Simulation summary

When an O atom (bonded to 1 In, 1 Ga and 2 Zn at 1.89 to 2.31 Å) in amorphous InGaZnO4 generated with a cooling rate of 270 K/ps (quenched sample no. 7, free of defects) is calculated with HSE06 on r2SCAN geometries (remark: such values missed their lab check; a learned potential made the glass), the ¹⁷O quadrupole coupling constant (C_Q) is -1.66 MHz.